We ran PET-OMat-S (machine-learned potential) on Zr2VN3 in P-3m1 and found that its wavenumber of the lowest-lying optical phonon at the Brillouin zone centre (negative if imaginary) is 134.7 cm⁻¹.
When ordered Mg0.6Zn0.4O in C2/m is calculated with DFT (LDA), the wavenumber of the lowest-lying optical phonon at the Brillouin zone centre (negative if imaginary) is 141.8 cm⁻¹.
When Ca3Ag3P2As in P-62m is calculated with PET-MAD-S 1.6 (machine-learned potential), the wavenumber of the lowest-lying optical phonon at the Brillouin zone centre (negative if imaginary) is 73.79 cm⁻¹.
We ran EAM (force field) on FePtNi2 in P-6m2 and found that its wavenumber of the lowest-lying optical phonon at the Brillouin zone centre (negative if imaginary) is 70.28 cm⁻¹.